Calculated properties

Within r2SCAN, orthorhombic Ta2Nb5B4C4 [No. 71] is found to have a magnetic moment of 0.0 μB per atom.
Within HSE06, trigonal KCuIr2S4 [No. 164] is found to have a magnetic moment of 0.0 μB per atom.
Within HSE06, orthorhombic LiFeO2 [No. 62] is found to have a magnetic moment of 0.0 μB per atom.
rhombohedral CaSiF6 [No. 148] was studied in PBE0, where its magnetic moment equals 0.0 μB per atom.
orthorhombic Hf4Al3Ge5 [No. 25] was studied in r2SCAN, where its magnetic moment equals 0.0 μB per atom.
cubic Ba4Rh6O19 [No. 197] was studied in r2SCAN (remark: the magnetic order is undecided), where its magnetic moment equals 0.4 μB per atom.
Within r2SCAN+rVV10, rhombohedral Sr5Pt2Cu2Sb4Cl2 [No. 166] is found to have a magnetic moment of 0.0 μB per atom.
Ta4V2Re4O29 [R32] was studied in r2SCAN+rVV10, where its magnetic moment equals 0.0 μB per atom.
trigonal BaZrTeO6 [No. 149] was studied in r2SCAN, where its magnetic moment equals 0.0 μB per atom.
Within r2SCAN, cubic NbCu3Po4 [No. 215] is found to have a magnetic moment of 0.0 μB per atom.
orthorhombic Ge3AsTe4 [No. 44] was studied in r2SCAN+rVV10, where its magnetic moment equals 0.0 μB per atom.
Within PBE0, monoclinic CaMgW2O8 [No. 14] is found to have a magnetic moment of 0.0 μB per atom.